First-principles data

iridium palladium silicide IrPd5Si3 in I-4m2 by PET-OMat-S (machine-learned potential) -> E_f -0.7 eV/atom
Zr-Co-Al compound ZrCo2Al in Fm-3m by LDA (remark: doubtful) -> E_f -0.6 eV/atom
LaTiCu2Ni2 in P-3m1 by HSE06 (remark: doubtful: it includes the strain energy of another functional's geometry) -> E_f -0.2 eV/atom
V-W-Fe compound VWFe in P4/nmm by LAK (remark: doubtful) -> E_f -0.1 eV/atom